First-principles data

According to r2SCAN, the neutral V_Zn defect (4-fold site) in Sr2Pd4Zn3Al (P-4m2) (30-atom cell) has a density of states within about 0.4 eV of the Fermi energy of 0.351 states/eV per atom.